zinc-blende GaAs (space group F-43m), Rh on Ga's site, net spin 0 μB at charge +2 and 1 μB at charge +1
functional: hybrid DFT (HSE06)
remark: one charge would lose its carrier to a band; such values missed their lab check
relaxation energy (charge +2, from the geometry of charge +1): 0.15 eV
Huang Rhys factor (charge +2, from the geometry of charge +1): 11
effective phonon energy (charge +2, along the +2/+1 configuration coordinate): 12 meV
relaxation energy (charge +1, from the geometry of charge +2): 0.16 eV
Huang Rhys factor (charge +1, from the geometry of charge +2): 12
effective phonon energy (charge +1, along the +2/+1 configuration coordinate): 13 meV

GaP (gallium phosphide), substitutional Pt impurity at the Ga site, charge -2, spin 1/2, about Cs symmetry, nucleus: Ga with 4 P at 2.32 to 2.38 Å, 3.72 Å from the atom with the most spin, mean of 3 alike
functional: DD-PBE0 on HSE06 geometries
net spin on the atom (in its Voronoi cell): 0.025 electrons